hexagonal MoN (molybdenum mononitride) [P6_3/mmc], uniaxial strain ε = -0.8% along [11-20] / PBEsol / N(E) within ~0.2 eV of EF 0.380 states/eV per atom / energy difference ΔE with respect to the unstrained lattice 1.139 meV atom⁻¹ / axial stress under uniaxial loading (tensile positive) -4.474 GPa
hexagonal SnTe2 (tin ditelluride) [P6_3mc] / PBE+D3(BJ) (remark: doubtful) / N(E) within ~0.2 eV of EF 0.535 states/eV per atom